According to r2SCAN, NaReN2 in P63/mmc, no. 194 has a ρ_calc of 9.44 g cm⁻³ and a cohesive energy Ec of 5.04 eV per atom.
At the r2SCAN+rVV10 level, Cs2AgScI6 in Fm-3m shows a ρ_calc of 4.86 g cm⁻³ and a cohesive energy Ec of 3.13 eV per atom.
According to PBE, Ta2B2Sb in P4/mbm, no. 127 has a ρ_calc of 12.48 g cm⁻³, an energy relative to competing phases of 789 meV/atom, a cohesive energy Ec of 6.16 eV per atom and an electronic DOS g(EF) of 0.71 per eV per atom.
At the PBE level, Na2Sr3Si5 in Cmcm, no. 63 shows a ρ_calc of 2.81 g cm⁻³, an energy relative to competing phases of 41 meV/atom, a cohesive energy Ec of 3.25 eV per atom and an electronic DOS g(EF) of 0.23 per eV per atom.
According to r2SCAN, Li12BaSr4 in P-6m2, no. 187 has a ρ_calc of 1.69 g cm⁻³, a cohesive energy Ec of 1.63 eV per atom and an electronic DOS g(EF) of 0.702 per eV per atom.
At the r2SCAN level, Ni2CuGa in I4/mmm, no. 139 (nonmagnetic calculation) shows a ρ_calc of 9.20 g cm⁻³, a cohesive energy Ec of 4.27 eV per atom and an electronic DOS g(EF) of 0.30 per eV per atom.
At the r2SCAN level, Sc4IrB2As in I4/mcm shows a ρ_calc of 6.16 g cm⁻³, a cohesive energy Ec of 5.73 eV per atom and an electronic DOS g(EF) of 0.486 per eV per atom.
At the PBEsol level, TlCo2Se2 in I4/mmm, no. 139 shows a ρ_calc of 8.45 g cm⁻³ and an electronic DOS g(EF) of 0.77 per eV per atom.
According to r2SCAN, K2Mg5Pb3 in I4/mmm has a ρ_calc of 4.58 g cm⁻³, an energy relative to competing phases of -27 meV/atom, a cohesive energy Ec of 2.10 eV per atom and an electronic DOS g(EF) of 0.34 per eV per atom.
According to r2SCAN+rVV10, Tl2Ag3InTe4 in P42/mcm has a ρ_calc of 7.73 g cm⁻³, an energy relative to competing phases of 42 meV/atom and a cohesive energy Ec of 2.93 eV per atom.
According to PBE, ZrCo3Ni2 in P6/mmm, no. 191 has a ρ_calc of 8.27 g cm⁻³, an energy relative to competing phases of 70 meV/atom, a cohesive energy Ec of 5.33 eV per atom and an electronic DOS g(EF) of 1.11 per eV per atom.
According to PBE, SrSi6N8 in Imm2, no. 44 has a ρ_calc of 3.39 g cm⁻³, an energy relative to competing phases of -7 meV/atom and a cohesive energy Ec of 5.83 eV per atom.
At the r2SCAN level, WMoO4 in P-1, no. 2 shows a ρ_calc of 8.71 g cm⁻³, a cohesive energy Ec of 6.24 eV per atom and an electronic DOS g(EF) of 0.24 per eV per atom.
According to r2SCAN, AgAlSiTe4 in I-4, no. 82 has a ρ_calc of 5.11 g cm⁻³, an energy relative to competing phases of 42 meV/atom and a cohesive energy Ec of 3.14 eV per atom.
According to r2SCAN, Eu2GaGe3 in P-3m1, no. 164 has a ρ_calc of 6.98 g cm⁻³, an energy relative to competing phases of 1 meV/atom, a cohesive energy Ec of 3.80 eV per atom and an electronic DOS g(EF) of 0.42 per eV per atom.
At the PBE level, CsK in Fm-3m, no. 225 shows a ρ_calc of 1.37 g cm⁻³, an energy relative to competing phases of 108 meV/atom, a cohesive energy Ec of 0.69 eV per atom and an electronic DOS g(EF) of 1.02 per eV per atom.
According to r2SCAN, CuMgF4 in P21/c, no. 14 has a ρ_calc of 4.09 g cm⁻³, an energy relative to competing phases of 10 meV/atom and a cohesive energy Ec of 4.34 eV per atom.
At the r2SCAN level, RbLi3Br4 in I-42m, no. 121 shows a ρ_calc of 3.12 g cm⁻³, an energy relative to competing phases of 51 meV/atom and a cohesive energy Ec of 3.11 eV per atom.
According to r2SCAN+rVV10, Na2BiSbSe4 in P2/m has a ρ_calc of 5.56 g cm⁻³, an energy relative to competing phases of 13 meV/atom and a cohesive energy Ec of 3.09 eV per atom.
According to r2SCAN, LuOs2Ge2 in I4/mmm, no. 139 has a ρ_calc of 13.38 g cm⁻³, a cohesive energy Ec of 6.03 eV per atom and an electronic DOS g(EF) of 0.56 per eV per atom.
At the r2SCAN level, BaCdTl in P63/mmc, no. 194 shows a ρ_calc of 7.50 g cm⁻³, an energy relative to competing phases of -9 meV/atom, a cohesive energy Ec of 2.19 eV per atom and an electronic DOS g(EF) of 0.22 per eV per atom.
According to r2SCAN, MgAgAl in Cmcm has a ρ_calc of 4.89 g cm⁻³, an energy relative to competing phases of -7 meV/atom, a cohesive energy Ec of 2.87 eV per atom and an electronic DOS g(EF) of 0.19 per eV per atom.
According to r2SCAN, MnPdGa4 in I4/mmm, no. 139 has a ρ_calc of 7.17 g cm⁻³, an energy relative to competing phases of 89 meV/atom, a cohesive energy Ec of 3.35 eV per atom and an electronic DOS g(EF) of 0.23 per eV per atom.
At the r2SCAN level, Ho3Pd8Te4 in Pm-3m, no. 221 shows a ρ_calc of 10.31 g cm⁻³ and an electronic DOS g(EF) of 0.31 per eV per atom.